{"formula": "diamond cubic Si", "case": "C-Ga pair (C_{i}–Ga_{Si}), charge 0, spin 1/2, about C2v symmetry, nucleus: Si with 1 Ga at 2.32 Å and 3 Si at 2.33 to 2.34 Å, 3.51 Å from the atom with the most spin, mean of 2 alike", "xc": "DFT-HSE06", "remark": "the isotropic part lacks core polarization", "isotropic ²⁹Si hyperfine parameter A_iso [MHz]": -39.6, "axial component b of the ²⁹Si hyperfine tensor (A∥ = a + 2b) [MHz]": -4.78}
{"formula": "4H-SiC", "case": "interstitial B atom (B_{i}), 4H polytype, charge 0, spin 1/2, about Cs symmetry, nucleus: Si with 3 C at 1.86 to 1.87 Å and 1 B at 1.87 Å, 2.88 Å from the atom with the most spin", "xc": "DD-PBE0 on HSE06 geometries", "remark": "this charge is never the stable one; the isotropic part lacks core polarization", "isotropic ²⁹Si hyperfine parameter A_iso [MHz]": -128, "axial component b of the ²⁹Si hyperfine tensor (A∥ = a + 2b) [MHz]": -13.0}